Simulation summary

r2SCAN+rVV10 predicts that an O atom (in C5H2F6O2; bonded to C, and to Si of the surface; accepting an H bond from O) of reacted hexafluoroacetylacetone (enol) (inserted into a surface Si-Si bond) on silicon (100) surface (2×1) whose dimers each carry one hydrogen atom and one NH₂ group, with all the groups on the same side of the row (surface coverage 0.85 nm⁻²) (remark: other products may be lower) has a bond distance R(O–C) of 1.42 Å, an oxygen–silicon bond distance to the surface of 1.69 Å, a r(H···A) as hydrogen-bond acceptor from O–H of 1.80 Å and a height above the topmost non-hydrogen atom of the adsorbate-free surface of -0.3 Å. PBEsol at r2SCAN's lattice predicts that a defect pair of a Mg dopant on a Si site and O in an interstitial position in 4H-carborundum (4H host, defect with charge -1 and Cs point-group symmetry) has a length of the defect's O-C bond of 1.358 Å. r2SCAN+rVV10 gives an O atom (bonded to C and Si) of intact adsorbed (3-aminopropyl)triethoxysilane on bare Ru(0001) slab (surface coverage 0.63 nm⁻²) a bond distance R(O–C) of 1.43 Å, a bond distance R(O–Si) of 1.63 Å and a height above the topmost non-hydrogen atom of the adsorbate-free surface of 4.6 Å. r2SCAN+rVV10 predicts that an O atom (bonded to C, and to Al of the surface) of intact adsorbed acetic acid on hydroxylated α-Al₂O₃(0001) surface with 5.1 terminal and 5.1 bridging OH groups per nm² (surface coverage 0.73 nm⁻²) (remark: a bond of the surface opens) has a bond distance R(O–C) of 1.26 Å, an oxygen–aluminum bond distance to the surface of 1.92 Å and a height above the topmost non-hydrogen atom of the adsorbate-free surface of -0.1 Å. r2SCAN+rVV10 predicts that an O atom (bonded to C; one of 3 alike) of intact adsorbed Co(CO)3(NO) on bare Ir(111) slab (surface coverage 0.98 nm⁻²) (remark: at best metastable, as a reacted form is lower) has a bond distance R(O–C) of 1.17 Å and a height above the topmost non-hydrogen atom of the adsorbate-free surface of 3.0 Å. r2SCAN+rVV10 gives an O atom (in CHO2; bonded to C, and to Ga of the surface; one of 2 alike) of the adsorbed product of the step OH* + HCOOH → O2CH* + H2O on hydroxylated β-Ga2O3(010), with 5.8 terminal OH and 5.8 bridging OH per nm² (coverage 0.73 per nm²) (remark: the product may have lower forms) a bond distance R(O–C) of 1.25 Å, an oxygen–gallium bond distance to the surface of 2.12 Å and a height above the topmost non-hydrogen atom of the adsorbate-free surface of 0.1 Å. r2SCAN+rVV10 gives an O atom (bonded to C and Al, and to Ga of the surface) of intact adsorbed AlMe2(OiPr) on bare GaN(10-10) (coverage 1.01 per nm²) (remark: at best metastable, as a reacted form is lower) a bond distance R(O–C) of 1.46 Å, a bond distance R(O–Al) of 1.86 Å, an oxygen–gallium bond distance to the surface of 1.93 Å and a height above the topmost non-hydrogen atom of the adsorbate-free surface of 1.7 Å.